Simulation summary

formula & symmetry & theory & remark & formation energy per atom [eV/atom] & experiment \\
\hline
InGaAsSb & P3m1 & PET-OMAD-S (machine-learned potential) & - & -0.1 & - \\
CaSc2TiO6 & Imm2 & MACE-MPA-0+D3(BJ) (machine-learned potential) & - & -3.4 & - \\
TiCl₂ (titanium dichloride) & Fm3̄m & revPBE & doubtful: it includes the strain energy of another functional's geometry & -1.1 & TiCl2 (P-3m1): formation enthalpy = -513.8 kJ/mol, or -1.775 eV/atom (298 K) \\
Fe₆PtGa & P4/mmm & GGA-PBE & - & -0.1 & - \\
ZnSnO₃ (zinc metastannate) & P2/c & rev-vdW-DF2 & doubtful: it includes the strain energy of another functional's geometry & -1.6 & - \\
BaSrAl₈ & C2/m & PET-OMAD-S (machine-learned potential) & - & -0.2 & - \\
AgAu₂Sb₂ & I4/mmm & GGA-PBE & - & 0.2 & - \\
HfSi₃O₈ & C2/m & GGA-PBEsol & doubtful: it includes the strain energy of another functional's geometry & -2.8 & - \\
SrMgF₄ (strontium magnesium fluoride) & P4/mmm & PET-MAD-S 1.6 (machine-learned potential) & - & -3.9 & - \\
Ru₂P (diruthenium phosphide) & Fm3̄m & GGA-PBEsol & - & -0.3 & - \\
Sr₃HfSn₂O₉ & P4/mmm & GGA-PBEsol & doubtful: it includes the strain energy of another functional's geometry & -2.6 & - \\
GdPtSn₃ & Pm3̄m & PBE+U & - & -0.4 & - \\
Ba₃HfSn₂O₉ & P4/mmm & r²SCAN & - & -2.9 & - \\
PtIn₂ & Fm3̄m & MS2 & - & -0.5 & - \\
Pd₃Cu₃Sb₂ & Pmm2 & GGA-PBE & doubtful: it includes the strain energy of another functional's geometry & -0.2 & - \\
InGaAlN₃ & P3m1 & GGA-PBE & doubtful: it includes the strain energy of another functional's geometry & -0.4 & - \\
TaNbBi₂ & Imm2 & PET-OMat-S (machine-learned potential) & - & 0.5 & - \\
In₄Al₄As₇Sb & Pm & GGA-PBE & - & -0.3 & - \\
NaAuF₄ (sodium tetrafluoroaurate) & I4/mcm & GGA-PBE & - & -1.7 & - \\
CuAu-ordered GaInP₂ & - & LDA & - & -0.3 & - \\
Pd₃In₂CuSn₂ & Pmm2 & MACE-MPA-0 (machine-learned potential) & doubtful: it relaxed to a cell whose proportions differ from the given one's by over 8% & -0.2 & - \\
Gd₂Pd₇P₄ & Pmn2₁ & PBE+U & - & -0.8 & - \\
Sr₂TiSnO₆ & P4/mmm & revPBE & - & -2.6 & - \\
Zr₂SbSi₃ & C2/m & PET-OMat-S (machine-learned potential) & - & -0.5 & - \\
V₉Ru₂Ni₂Ge & I4/mcm & GGA-PBE & - & -0.2 & - \\
PtLi₄ & Im3̄m & r²SCAN & - & -0.2 & - \\
Sc₄InN₅ & R3̄m & PET-OMAD-S (machine-learned potential) & - & -1.6 & - \\
ZrWS₄ & P6̄m2 & PET-OMAD-S (machine-learned potential) & doubtful: it includes the strain energy of another functional's geometry & -1.1 & - \\
Pt2Pd2GeSi3 & Pm & GGA-PBE & doubtful: it includes the strain energy of another functional's geometry & -0.5 & - \\
ZnAuAg₂ & Pmm2 & optB88-vdW & - & -0.1 & - \\
CdHgSTe & P3m1 & SevenNet-0+D3(BJ) (machine-learned potential) & - & -0.3 & - \\
SrSc₂HfO₆ & R32 & GGA-PBE & - & -3.2 & - \\